Simulation summary

formula; system; functional; remark; result
elementary step CH₂CHCHC* + * → CHCHCHC* + H* on RuAl(100) with Al termination; -; harmonic transition-state theory on optB88-vdW//rev-vdW-DF2; the same calculation in rev-vdW-DF2 missed its lab check on barriers; "log10 of the forward rate constant in s⁻¹ at 200 °C 1.2; log10 of the forward rate constant in s⁻¹ at 300 °C 3.3; log10 of the forward rate constant in s⁻¹ at 400 °C 4.8; lg(k_rev/s⁻¹) at 300 °C, site-normalised, unit coverages 5.9"
InGaZnO₄ in the amorphous phase; "Ga atom (with a share of the trapped electrons; neighbours O at 1.92, 1.97 and 1.98 Å; nearest metal Ga at 2.60 Å; 2.16 Å from the defect) at an O vacancy holding one H (charge -1; as H on metal; the missing O was bonded to 1 In, 1 Ga and 1 Zn; nearest metals Zn at 2.0 Å, In at 2.1 Å, Ga at 2.2 Å, Ga at 2.6 Å and Ga at 2.9 Å)"; HSE06 ΔSCF on r²SCAN geometries; "not checked against measurements; a learned potential made the glass; it may ionize in a larger cell; metals trap two of the electrons, and in HSE06 such forms are almost never as stable as charge +1; without the cell's charged background, about 0.2 eV higher per unit of positive charge"; core-electron binding energy shift ΔCEBE of Ga 2p from the Ga mean in the defect-free film -0.74 eV
the gas-phase reaction Ni(CH2CHCH2)2 → Ni + CH2CHCH2CH2CHCH2; -; PBE0-D3(BJ); "the same calculation in ωB97M-V missed its lab check on main-group barriers; the saddle lies below the separated products; the products need a change of spin"; "single-step activation enthalpy at 298 K 132.0 kJ mol⁻¹; ΔS‡(298 K, 1 bar), single step -9 J/(mol K)"
Si₃N₄/Si(001); "Si vacancy with added 2 H (charge +1; spin moment 1 μB; 3.8 Å into the Si from the interface; nearest its centre are H at 1.0 Å, H at 1.0 Å and Si at 2.2 Å) in a stack"; PBEsol on HSE06 geometries; "atoms' shifts narrowly missed their lab check; one small model of the interface"; "defect-induced Si 2p BE shift in the initial-state approximation (one atom, 3.7 Å from the defect center) 0.06 eV; initial-state Si 2p binding-energy shift caused by the defect (mean over 2 atoms 3.9 Å from the defect's centre, the 4th highest in value of 4 sorts there) 0.05 eV; initial-state Si 2p core-electron binding energy shift (ΔCEBE) induced by the defect on one atom lying 3.9 Å from its centre, the 3rd of 4 classes at that radius from highest to lowest value 0.08 eV; initial-state Si 2p core-level shift (CLS) in binding energy due to the defect for a single atom at 3.9 Å from its centre (2nd highest in value of 4 inequivalent sites there) 0.14 eV; initial-state Si 2p BE shift due to the defect for the atom with the highest of 4 distinct values 3.9 Å from its center 0.21 eV; defect-induced ΔEB(Si 2p) (initial state, one atom 4.0 Å from the defect center, lower of 2 distinct values there) 0.09 eV"
dissociation of MoOI₃* into MoOI₂* and I* on Si-terminated hexagonal MoSi₂(10-11); -; optB88-vdW//rev-vdW-DF2; "this method puts whole depositions too far uphill; the surface itself rearranges"; ΔEr (each adsorbed species calculated separately) -0.87 eV
slab model of the orthorhombic Pca21 ZrO₂ (001) surface (free-standing, 6 cation layers); spontaneous polarization along c, positive termination takes up 1 NH₂⁻ and negative termination 1 H⁺, both per 27 Å²; r²SCAN+rVV10; "the same calculation in HSE06 missed its lab check; sensitive to the arrangement of H; the k-mesh can miss a band edge"; "ionisation energy from the bulk band edge (polarisation's positive face) 5.48 eV; ionisation potential from the bulk valence band maximum at the negatively polarised face 6.82 eV"
amorphous indium zinc oxide with an atomic In:Zn ratio of 1:2; "In atom (neighbours O at 2.06, 2.23, 2.23, 2.25, 2.26 and 2.38 Å; nearest metal Zn at 3.00 Å; 2.68 Å from the defect) at interstitial H (charge 0; as H on metal; nearest metals Zn at 1.7 Å, Zn at 1.8 Å, In at 2.3 Å, In at 2.7 Å and Zn at 3.5 Å)"; DFT (r2SCAN); "a learned potential made the glass; this method's Ga and In couplings were 30 to 70% too small in two measured radicals; the isotropic part lacks core polarization; this form is never the stable one in HSE06"; "isotropic ¹¹⁵In HFCC -40.1 MHz; ¹¹⁵In hyperfine interaction along the principal axis of weakest coupling -39.3 MHz; ¹¹⁵In hyperfine coupling tensor principal component (intermediate in magnitude) -40.2 MHz; ¹¹⁵In hyperfine coupling tensor principal component (largest in magnitude) -40.7 MHz"
oxygen-vacancy–fluorine complex near the interface of an amorphous Al₂O₃ film on amorphous InGaZn₄O₇; 5.2 Å from interface 1 on the amorphous Al₂O₃ side; hybrid DFT (HSE06); one site in one model; "total spin magnetic moment (q = +1) 0.00 μB; minimum bond length at the F atom (F–Al bond), charge state +1 1.798 Å; q_IAO(F), charge state +1 -0.48 e"
adsorbed TiCl₄ on Al-terminated Al₃Ti(110); -; detailed balance with unit sticking on rev-vdW-DF2; this method missed its lab check on binding energies; "common logarithm of the desorption rate coefficient k_des in s⁻¹ at 200 °C -6.9; common logarithm of the desorption rate coefficient k_des in s⁻¹ at 300 °C -2.7; common logarithm of the desorption rate coefficient k_des in s⁻¹ at 400 °C 0.2"
interstitial N in a stack of orthorhombic Hf0.5Zr0.5O2 between TiN(111) electrodes with 5.6 more O per nm²; N = 6.3×10¹³ cm⁻², 1.4 Å from the electrode's outermost plane at interface 2; DFT (r2SCAN); "one site in one model; the defect moves or rebonds away from this site; the oxide holds a little charge at the Fermi level; only its sign was checked against measurements"; change in the barrier to electrons at the gate electrode (positive when the effective work function goes up) 0.31 eV
the aqueous cleavage of the Si-O bond of SiF3-OSiH3 (a cluster model of SiO2) by OH⁻ with N(CH3)4⁺; 3 further explicit waters, etchant at 1 mol/L, its parts already together, associative path; LC-ωPBE-D3(BJ)/SMD//B3LYP-D4; "this method missed its lab check; no saddle was found, so a constrained structure stands in for it; in ωB97M-V/SMD it lies below a neighboring minimum, so is no barrier from that side"; ΔG at 25 °C from the separated reactants to the first transition state (Si–O bond formation with hydrogen transfer) 28.3 kJ mol⁻¹
one Cs adatom on free-standing monolayer 1H-MoS₂ with a 21.8° pentagon-heptagon tilt boundary containing Mo-Mo bonds; adsorption geometry, 120-atom sheet under periodic boundary conditions; r²SCAN+rVV10; the cell has a second, opposite boundary; "top filled electronic level, measured from the vacuum level on the side where the atom sits -4.81 eV; LUMO energy referenced to vacuum at the atom-bearing face -4.60 eV"
amorphous HfO2 with 6.7 OH per nm²; pentakis(dimethylamido)tantalum adsorbed, 1.19 nm² cell; rev-vdW-DF2//r²SCAN+rVV10; "not checked against measurements; a lower, reacted state exists; one patch of a glass that a learned potential made"; energy of molecular adsorption, with negative values meaning bound -1.08 eV
silicon-rich hydrogenated amorphous silicon nitride (SiN:H) with 13% H (modelled as Si52N56H16); reaction Si-N + HF → Si-F + H-N of one molecule with one Si-N bond, at one 1.79 Å bond picked for a low product, with the attacked Si bonded to 3 N and 1 Si, and the leaving N to 3 Si at angles of 111° and 128° to the bond; rev-vdW-DF2 on r²SCAN+rVV10 geometries; "the same calculation in r2SCAN+rVV10 missed its lab check on reaction energies; the glass is a bond-switching model"; ΔrE relative to the infinitely separated molecule and glass, negative if exoergic -1.53 eV
4H-CSi; Li-for-Si substitution (Li_{Si}), 1×10²⁰ cm⁻³ defects of charge -3 on quasi-cubic Si sites of the 4H lattice, mean over crystal directions, ignoring scattering by free carriers; HSE06 (partly with r²SCAN force constants) + T-matrix and Boltzmann transport; "the same calculation in r2SCAN missed its lab check on dopants that give free carriers; the defect's scattering is probably a little low"; "lattice thermal conductivity (LTC) at T = 200 K 518 W/m·K; lattice thermal conductivity (LTC) at T = 400 K 208 W/m·K; lattice thermal conductivity (LTC) at T = 600 K 133 W/m·K"
gaseous GeCl2(SMe2); name: dichloro(dimethyl sulfide)germanium; ωB97X-D3(BJ); -; "q_Hirshfeld(Ge) 0.21 e; lowest net atomic charge on Cl from Hirshfeld population analysis -0.24 e; maximum Hirshfeld partial charge among the Cl atoms -0.23 e; Hirshfeld charge on the dimethyl sulfide ligand 0.26 e"
bimolecular gas-phase exchange CuI + Zn(C₂H₅)₂ → Cu(C₂H₅) + Zn(C₂H₅)I; -; ωB97X-D3(BJ); -; "Cu-C bond length in the first product (bond formed by the reaction) 1.92 Å; MBO of the newly formed Cu–C bond in product 1 1.09; Hirshfeld atomic charge of copper in product 1 0.26 e; length of the newly formed Zn–I bond in the second product 2.42 Å; Mayer bond order of the second product's new zinc–iodine bond 1.10; net charge on Zn in the second product from Hirshfeld population analysis 0.45 e"
(101)-oriented α-cristobalite SiO₂ with a single-silanol surface concentration of 4.9 × 10¹⁴ cm⁻²; "C atom (in C8H21HfN2O2; bonded to 3 H and C; one of 2 alike) of the adsorbed product of the step O-Hf(NEtMe)3* + glycol → O-Hf(NEtMe)2(OCH2CH2OH)* + HNEtMe (earlier: Hf(NEtMe)4 binds at O-H and loses NEtMe as HNEtMe), at a coverage of 0.61/nm²"; r²SCAN+rVV10; the product may have lower forms; "d(C–H) 1.09 Å; length of the C–C bond 1.52 Å; height above the topmost non-hydrogen atom of the adsorbate-free surface 1.7 Å"
surface reaction CH₃CH₂CH₂C* → CH₃CH₂CHC* + H* on the Al-terminated γ-TiAl(110) surface; -; r²SCAN+rVV10//rev-vdW-DF2; "not checked against measurements; the slab's lower magnetic state isn't used"; ΔEr (each adsorbed species calculated separately) -0.02 eV
polar orthorhombic (Pca21) HfO2 with Al on 6.25% of the cation sites and F on 3.12% of the anion sites; stress-free, one quasi-random Hf30Al2O62F2 cell; DFT (LDA); not checked against measurements; theoretical energy gap (counting any defect levels) 4.35 eV
layered hexagonal (held flat) GaN with B on 16.7% of the cation sites; clamped to the wurtzite phase's (0001) plane at +3% biaxial strain, one quasi-random Ga40B8N48 cell; HSE06 on r²SCAN+rVV10 geometries; not checked against measurements; "VBM relative to the wurtzite film's VBM (anion-aligned) 0.24 eV; bottom of the conduction band relative to that in the wurtzite film after aligning at the anion sites -0.13 eV"
CH₂NCH(a) → CH₂(a) + HCN(a), HfN(100), Hf/N termination; -; RPBE//rev-vdW-DF2; "not checked against measurements; the program warned about an electronic state"; ΔEr (each adsorbed species calculated separately) -0.20 eV
dissociative ionization of gas-phase BiOCl by electron impact to give BiCl⁺ + O + 2e⁻; -; CCSD(T)//ωB97X-D3(BJ); not checked against measurements; 0 K thermochemical threshold energy 11.69 eV
CH₃* + NH* formation from CH₃NH* on the (10-11) plane of ε-TaN with a terminating N layer; -; r²SCAN+rVV10//rev-vdW-DF2; the same calculation in rev-vdW-DF2 missed its lab check; forward barrier Ea,fwd, referenced to the adsorbed reactant 1.38 eV